Simulation summary

According to r2SCAN, Y2Ir4InSn3 (space group P-4m2) has a resistivity × MFP, worst axis of 22.7 ×10⁻¹⁶ Ω m². According to r²SCAN+rVV10, Y5Fe2Te2 (space group Cmcm) has a resistivity × MFP, worst axis of 215 ×10⁻¹⁶ Ω m². At the r2SCAN level, tetragonal MgGa$_{4}$Al$_{4}$ (space group I4/mmm, #139) shows a density of states at the Fermi energy of 0.36 per eV per atom. At the r²SCAN+rVV10 shifted to the HSE06 gap level, monoclinic MnTi$_{2}$S$_{6}$ (space group C2/m, #12) shows a calculated excess of the optical onset over the energy gap of 0.36 eV, an absorption threshold for vertical transitions at α = 10 μm⁻¹ of 1.16 eV, an α$_{dir}$(589 nm) of 34 per μm and an ideal solar cell efficiency for a 0.5 μm thick absorber with direct absorption only of 15.4 %.